According to LDA on r2SCAN+rVV10 geometries, an unsupported 6-cation-layer (111) slab cleaved from ferroelectric o-Hf₀.₅Zr₀.₅O₂ (Pca21) (polar axis c, Hf and Zr in alternate planes, with 1 × (OH⁻ added on the positive face and H⁺ added on the negative face), doped with 1 Ge for Hf per 45 Å² cell, dopants in the middle layers) (remark: not checked against measurements; sensitive to the arrangement of H; its sign can depend on which middle layer the dopants took) has a change on doping in the vacuum-level step (polarization's positive face minus polarization's negative face) of 0.26 eV.
At the DFT (LDA) level, wurtzite-structure ZnS with 41.7% of its cation sites occupied by Mg (fully relaxed Zn₂₈Mg₂₀S₄₈ supercell, one special quasi-random structure) (remark: not checked against measurements) shows a longitudinal sound speed along c at open circuit of 6.15 km/s.
At the r2SCAN+rVV10 level, the reaction N-H* + N-Ta(NMe2)4* → (N)2Ta(NMe2)3* + HNMe2 (later ligand exchange; following N-H* + Ta(NMe2)5 → N-Ta(NMe2)4* + HNMe2; the grafted Ta is bonded to one NH of the surface) on (0001) surface of β-Si₃N₄ covered with NH₂ (6.0 nm⁻²) and NH (6.0 nm⁻²) (lateral cell size 1.50 nm²) shows a highest occupied level of the slab (before the step, relative to vacuum) of -4.37 eV, a lowest unoccupied level of the slab (before the step, relative to vacuum) of -0.96 eV and a change in the cell's outward dipole (at the transition state, from the surface before the step) of 0.08 e Å.
At the HSE06 on r2SCAN+rVV10 geometries level, the antipolar Pbca phase of ZrO₂ with Nd substituted on 6.25% of the cation sites and 1.56% of the O sites vacant for charge compensation (in-plane lattice fixed to the polar phase's (111) plane at +2% biaxial strain, most stable orientation of this phase, one Zr₃₀Nd₂O₆₃ special quasirandom structure) (remark: not checked against measurements) shows an energy relative to the polar Pca21 film of 2.1 meV per formula unit.
At the rev-vdW-DF2 level, Co(acac)3 adsorbed on Si-terminated CoSi2(111) precovered with 4.0 I per nm² (1.49 nm² cell, acac: acetylacetonate) (remark: this method missed its lab check on clean surfaces; it binds differently on the clean surface) shows a change in adsorption energy from the clean surface (positive if weaker) of -0.08 eV.
At the r2SCAN+rVV10 level, a metal-ferroelectric-metal stack of (001)-oriented P4mm BaTiO₃ and Pt(001) electrodes at zero bias (17 cation planes thick, ending in TiO2, fcc Pt strained to fit the film, abrupt single-domain model, with Sn in place of all the outermost cations at its top interface, polarized toward the top interface, reached by spontaneous reversal from the opposite polarity, planes counted from the interface that the polarization points away from) (remark: not checked against measurements) shows a density of states at the Fermi level in cation plane 1 of 0.11 per eV per cation, a density of states at the Fermi level in cation plane 2 of 0.0077 per eV per cation, a density of states at the Fermi level in cation plane 3 of 0.0047 per eV per cation, a density of states at the Fermi level in cation plane 4 of 0.00013 per eV per cation, a density of states at the Fermi level in cation plane 5 of 0.00013 per eV per cation and a density of states at the Fermi level in cation plane 6 of 2.4e-06 per eV per cation.
According to r2SCAN on HSE06 geometries, the Al-Y pair (AlZr–YHf) in HfZrO₄ (space group Pc, no. 7) (polar orthorhombic phase, Hf and Zr in alternate (001) planes, charge -1, spin 1/2, about C1 symmetry, nucleus: Zr with 7 O at 2.02 to 2.40 Å, 2.4 Å from the atom with the most spin) (remark: this charge is never the stable one; the isotropic part is numerically unsure by about 3 MHz; the isotropic part lacks core polarization; in a test radical the isotropic part was over 25% off the all-electron value) has an isotropic ⁹¹Zr hyperfine coupling a of 6.58 MHz.
According to r2SCAN+rVV10, a C atom (in C6H7; bonded to 3 C, and to Al of the surface) of reacted Pt(MeCp)Me3 (split into C3H9Pt (on Al) and C6H7 (on Al)) on bare Al(111) (coverage 0.91 per nm²) (remark: other products may be lower) has a shortest bond length C-C of 1.42 Å, a longest bond length C-C of 1.49 Å, a bond length C-Al (to the surface) of 2.30 Å and a height above the adsorbate-free surface's top heavy atom of 4.1 Å.